- 2H-WS2 (P63/mmc), neutral S interstitial, 24-atom cell: r2SCAN+D3(BJ) (remark: doubtful: the cells may differ in a second way, such as a distortion that only some of them made, so their differences needn't come from the stated change) displacement d_max of the most displaced host atom 0.998 Å
- VHf3TaS10 (P3m1), Hf(i)[0], cell size N_atoms = 45: r2SCAN+D3(BJ) displacement d_max of the most displaced host atom 0.217 Å
- Sr2Zn3Al4Si (P-4m2), Si(i)[0], cell size N_atoms = 30: r²SCAN displacement d_max of the most displaced host atom 0.545 Å
- gillardite (H6Cu3NiO6Cl2), Ni(i)[0], cell size N_atoms = 36: PBEsol displacement d_max of the most displaced host atom 3.221 Å
- TaNb4VC3 (P3m1), neutral Ta interstitial, 36-atom cell: r²SCAN displacement d_max of the most displaced host atom 2.120 Å
- LiO (P42/mnm), neutral H interstitial, 32-atom cell: r²SCAN displacement d_max of the most displaced host atom 0.717 Å
- Y8GeAs3Te3 (R-3m), C(i)[0], cell size N_atoms = 30: r²SCAN displacement d_max of the most displaced host atom 0.418 Å
- Y5Rh2Pd (Fmmm), neutral N interstitial, 32-atom cell: r²SCAN displacement d_max of the most displaced host atom 0.115 Å
- Ta2Mo3 (I4/mmm), neutral Mo vacancy (14-fold site), 25-atom cell: r²SCAN displacement d_max of the most displaced host atom 0.052 Å
- LaYBi2 (R-3m), Li(i)[0], cell size N_atoms = 28: r²SCAN displacement d_max of the most displaced host atom 0.175 Å
- SnZnO2 (P-1), Sn(i)[0], cell size N_atoms = 32: HSE06 displacement d_max of the most displaced host atom 1.180 Å
- BaRhCu2 (R3m), V(Ba)[0], cell size N_atoms = 32: r²SCAN displacement d_max of the most displaced host atom 0.448 Å